Calculations on Sc4Ru3Ir (I4/mmm) with r2SCAN yield an electrons per atom (filled shells, Sc 3d) of 1.8, a band centre from the Fermi level (filled shells, Sc 3d) of -1.96 eV, an electrons per atom (filled shells, Ru 4d) of 7.6, a band centre from the Fermi level (filled shells, Ru 4d) of -1.65 eV, an electrons per atom (filled shells, Ir 5d) of 8.1 and a band centre from the Fermi level (filled shells, Ir 5d) of -2.56 eV.
With r2SCAN, we obtain for ordered In0.125Ga0.75Al0.125 (Amm2) an energy of formation of 0.14 eV per atom.